## In3Ga3S2Te4 (Cm), Pb_Ga defect (site 2 of 3), 1 of 9 replaced
OFR2 results
remark: doubtful: it includes the strain energy of another functional's geometry
ΔE_sub: 0.75 eV

## TaIr (Pmma), Hf_Ta defect (site 1 of 2), 1 of 12 replaced
DFT-PBEsol results
mean density of states in a window of roughly ±0.4 eV centred on E_F: 0.780 states/eV per atom

## (001) TiCu4 surface (Pnma), 12.8 Å slab
DFT-HSE06 results
remark: doubtful: it includes the strain energy of another functional's geometry
surface energy σ: 1.83 J/m^2

## YbCu4Cd (F-43m), Yb_Cd^0 defect, supercell size: 24 atoms
DFT-r2SCAN results
average displacement of first-nearest-neighbor atoms away from the defect site: 0.022 Å
largest host-atom relaxation distance: 0.077 Å

## Pd6SnBi2 (Cm), Ge_Sn defect, 1 of 4 replaced
DFT-PBEsol results
ΔE_sub: 0.65 eV

## LaAu4Ga3 (P4/mmm), Ga_Au^0 defect, 32-atom simulation cell, with respect to the elemental phases
DFT-PBEsol results
E_f: 0.08 eV

## (100) indium phosphide surface (P42/mnm), 14.3 Å slab
HSE12s results
ionization potential (IP): 5.73 eV
measured: InP (F-43m): ionisation energy = 5.65 eV ((100) face, cleaned and annealed surface, UV photoemission)

## strontium stannate (R-3c), Ag_Sr defect, 12.5% Ag substitution
DFT-PBEsol results
remark: doubtful: the moment doesn't fit the electron count, so bands are partly filled on this k-mesh
total spin magnetic moment of the cell: 0.882 Bohr magnetons
highest spin moment of any atom: 0.221 Bohr magnetons

## (11-20) Al2NP surface (R3m), 6.9 Å slab
LAK results
remark: doubtful: it includes the strain energy of another functional's geometry
surface energy σ: 0.53 J/m^2

## (001) platinum disulfide surface (Fd-3m), 12.5 Å slab
DFT-r2SCAN results
surface energy σ: 0.93 J/m^2

## Ba3Rh2BiO9 (P-3m1), V_Ba^0 defect (site 2 of 2), 30-atom simulation cell, with respect to the elemental phases
DFT-HSE06 results
remark: doubtful: it includes the strain energy of another functional's geometry
E_f: 8.44 eV

## CuZn2WO6 (P1), neutral Zn vacancy (5-fold site), 30-atom cell
AM05 results
total spin magnetic moment of the cell: 1 Bohr magnetons
highest spin moment of any atom: 0.488 Bohr magnetons

## (100) FeGaAl surface (I4mm), 12.1 Å slab
DFT (LDA) results
highest spin moment of any atom: 2.313 Bohr magnetons

## LaMoO4 (C2/c), (010) surface, 5.7 Å film
DFT-r2SCAN results
EA: 2.90 eV

## Cr4Fe8Al3Ga (P-43m)
MACE-MPA-0 (machine-learned potential) results
compression modulus: 144 GPa

## niobium nitride (P-62m), Ta_Nb defect (3-fold site), 1 of 18 replaced
r2SCAN+SOC results
mean density of states in a window of roughly ±0.4 eV centred on E_F: 0.137 states/eV per atom

## PtNiAl3 (P3m1), Co substituting for Pt, 1 in 6
DFT-r2SCAN results
ΔE_sub: 1.71 eV

## (11-20) Ru2Co surface (P-6m2), 5.3 Å slab
r2SCAN+rVV10 results
remark: doubtful
magnetic moment per atom: 1.02 μ_B/atom

## Mg3Ag4Al (R-3m), Zn_Al defect, 1 of 4 replaced
DFT (LDA) results
remark: doubtful: it includes the strain energy of another functional's geometry
ΔE_sub: 0.25 eV

## AgCu9 (C2/m)
EAM (force field) results
G_VRH: 43.28 GPa
E_VRH: 117.8 GPa
Voigt-Reuss-Hill Poisson ratio ν_VRH: 0.361
longitudinal sound speed in the polycrystalline material: 4.675 km s⁻¹
shear sound speed (polycrystalline): 2.182 km s⁻¹
Debye temperature Θ_D from the average sound velocity: 315.9 K

## YOs2Si2 (I4/mmm), (100) surface, 8.2 Å film
DFT-r2SCAN results
surface energy σ: 2.60 J/m^2

## Ba2Ga3Ge (P6/mmm)
OFR2 results
calculated band gap E_g: 0.00 eV

## Bi3Te2S (P-3m1), Al substituting for Bi (next to 3 S), 1 in 18
HSE06+D3(BJ) results
ΔE_sub: -0.82 eV

## chalcopyrite copper indium sulfide
DFT-PBEsol results
calculated ε(lowest unoccupied) − ε(highest occupied): 0.000 eV

## InCuGa2O4 (P-6m2), (11-20) surface, 6.0 Å film
DFT-PBEsol results
mean distance to the closest neighbouring atom: 1.914 Å
height difference between the highest and lowest nuclei in the film: 4.719 Å
minimum nearest-neighbour distance: 1.828 Å

## (11-20) Cs2LiIrBr6 surface (P-3m1), 14.9 Å slab
HISS results
ionization potential (IP): 6.69 eV

## W2S3Te, Se_S defect (site 2 of 3) in a sheet, 16.7% Se substitution
DFT-PBEsol results
remark: doubtful
ionization potential (IP): 5.89 eV

## (101) tricalcium aluminate surface (I4/mmm), 3.6 Å slab
DFT-HSE06 results
surface energy σ: 0.97 J/m^2

## In2Ga2BAs5 (Cm)
HSEsol results
calculated min. direct gap: 0.777 eV

## Ti3PdNi2 (P4/mmm), (110) surface, 7.9 Å film
HSEsol results
E_vac − E_F: 4.12 eV

## (10-11) IrPt surface (R-3m), 4.7 Å slab
DFT-r2SCAN results
surface energy σ: 2.22 J/m^2

## W2O3I4 (C2/m)
DFT-PBEsol results
remark: doubtful: it includes the strain energy of another functional's geometry
E_form: -1.28 eV atom⁻¹